Compound & Space group & Case & Theory & Remark & Result \\
\hline
an N vacancy near the interface of Si3N4 on the polar faces of Al0.25Ga0.75N & - & 1.2 Å into the amorphous Si3N4 from interface 1, the metal face, (0001), of Al0.25Ga0.75N against Si3N4, at a site bonded to 1 Ga + 2 Si & r²SCAN & one site in one model; one charge is only metastable; the glass itself may hold the carrier; the same calculation in HSE06 missed its lab check & thermodynamic charge-state transition energy (+3/+2) from the valence band top of Al0.25Ga0.75N 0.69 eV; thermodynamic charge-state transition energy (+3/+1) from the valence band top of Al0.25Ga0.75N 0.42 eV; thermodynamic charge-state transition energy (+2/+1) from the valence band top of Al0.25Ga0.75N 0.15 eV \\
Rh & Fm-3m & free-standing 0.76 nm thick (100) film, 4 atomic layers, with 6.9 F atoms/nm² adsorbed in an ordered layer on the top face, 300 K, current along [011] & PBEsol on rescaled r2SCAN geometries & not checked against measurements; functionals differ widely on its moments & ballistic conductance per unit width 13.9 G₀/nm; Sharvin conductance per unit cross section GSh/A 1.42 ×10¹⁵ S/m²; ballistic G/A as a fraction of the bulk value 0.612; relative conductivity σ/σ_bulk (constant-τ approximation, same τ for both) 0.366; ballistic conductance normalised by that of the bare film for the same transport direction 0.583 \\
fluorinated rutile SnO2(110) (9.3 F/nm²) & - & ligand transfer F* + SiCl4 → Cl* + SiFCl3, which hands Cl to a top Sn atom (originally bonded to 5 O and 1 F), 1.29 nm² cell & rev-vdW-DF2//r2SCAN+rVV10 & not checked against measurements; sensitive to the slab's thickness & adsorption energy before reaction (negative if bound) -0.34 eV; reaction energy from the separated reactants to the separated products -0.73 eV; ΔE from separated reactants to adsorbed products, prior to desorption -1.06 eV; desorption energy of the volatile product 0.33 eV \\
Au_4 cluster on the clean AlN(10-10) surface & - & lowest flat-lying form & r2SCAN+rVV10 & - & d_min(Au-Au) in the cluster 2.58 Å; minimum distance to surface N atoms 2.17 Å; total Bader charge of the cluster -0.91 e; total Hirshfeld spin moment of the cluster 0.0 Bohr magnetons; adhesion energy of the cluster to the support, without cluster relaxation energy (positive = attractive) 6.24 eV \\
α-cristobalite SiO2(101) with 4.9 Q³ silanols/nm² & - & Cl atom (in ClH3MoO3; bonded to Mo) of the adsorbed product of the step O-MoCl2(OH)2* + H2O → O-MoCl(OH)3* + HCl (earlier: MoCl5 binds at O-H and loses Cl as HCl, then H2O replaces the grafted group's Cl with OH, releasing HCl (twice)), coverage 0.61 per nm² & PBEsol ΔSCF on r2SCAN+rVV10 geometries & its lab check passed, but had no case like this; the product may have lower forms & EB(Cl 2p3/2) (adsorbate-free surface E_vac = 0, calibrated to one experimental line) 204.06 eV \\
polar orthorhombic (Pca21) ZrO2 with Ge on 6.25% of the cation sites, with the dopants filling adjacent cation planes in turn, normal to the polar phase's c axis & - & stress-free, Zr30Ge2O64 cell, uniform polarization reversal through the tetragonal structure & r2SCAN+rVV10 & not checked against measurements & relative energy of the reversed state (initial state = 0, dopants not redistributed) 0.0 meV per formula unit; ferroelectric polarization Ps along c, half of the total reversal 2P_s 41.7 μC cm⁻² \\
amorphous InGaZnO_x (In/Ga/Zn molar ratio 1/1/2) & - & O atom (bonded to 1 Ga and 2 Zn; 3.81 Å from the defect) at an O vacancy holding two H (charge 0; as two H on metals; the missing O was bonded to 2 In and 2 Zn; nearest metals Zn at 2.1 Å, Zn at 2.2 Å, In at 2.2 Å, In at 2.5 Å and Zn at 3.5 Å) & r²SCAN & such values missed their lab check; a learned potential made the glass & ¹⁷O quadrupole coupling C_Q (eQV_zz/h) 4.44 MHz; η (EFG) 0.84 \\
scandium-doped ZrO2 in the polar Pca2_1 phase, Sc on 6.25% of cation sites with compensating V_O on 1.56% of O sites & - & clamped to the polar phase's (111) plane at +2% biaxial strain, in its own lowest orientation, one quasi-random Zr30Sc2O63 cell & r2SCAN+rVV10 & - & average Bader charge per Sc atom 2.12 e; average Bader charge per Zr atom 2.69 e; average Bader charge per O atom -1.35 e \\
HfZrO4 & Pc & Cu on Hf's site, polar orthorhombic phase, Hf and Zr in alternate (001) planes, charge +1, spin 2, about C1 symmetry, nucleus: Cu with 6 O at 1.94 to 2.22 Å, part of the defect and with the most spin & r2SCAN on HSE06 geometries & this charge is never the stable one; a lower, rearranged state exists & Voronoi spin population of the atom 0.969 electrons \\
tetragonal (P42/nmc) Hf0.5Zr0.5O2 with Lu on 6.25% of the cation sites and compensating vacancies on 1.56% of the O sites & - & clamped to the polar phase's (111) plane at +2% biaxial strain, in its own lowest orientation, one quasi-random Hf15Zr15Lu2O63 cell & r2SCAN+rVV10 & this method missed its lab check; the tetragonal cell is distorted, and is tetragonal only on average & ⟨ε^S⟩, static relative permittivity 37.6; strain-clamped static relative permittivity normal to the film, c axis at about 55° to the normal 25.1; smallest principal static relative permittivity, strain-clamped 20.4; intermediate principal component of the static permittivity tensor (clamped) 29.7; highest principal static k value at fixed strain 62.8 \\
Br substituting for one Ru atom at a depth of 0.3 Å in Ru(10-11) & - & Br relaxes off the site & rev-vdW-DF2 & - & Br height above the topmost atoms of the clean surface 1.61 Å; deviation of the bromine atom from the regular lattice position 2.07 Å; r(Br–nearest Ru) 2.53 Å; Bader effective charge of Br -0.35 e; Δr_max (host atoms) 0.05 Å \\
hydroxylated w-ZnO(0001) with a bridging OH coverage of 5.6 nm⁻² & - & Zn atom (in C2H5O3Zn; bonded to O, and to 2 O of the surface) of the adsorbed product of the step O-ZnEt* + O3 → O-Zn(OOOEt)* (earlier: ZnEt2 binds at O-H and loses Et as C2H6), coverage 0.92 per nm² & HSE06 ΔSCF on r2SCAN+rVV10 geometries & not checked against measurements; the slab has an unscreened polarization field; the product may have lower forms & core-level Zn 2p3/2 binding-energy shift (relative to Zn bonded to 2 C in gaseous ZnEt2) -3.31 eV \\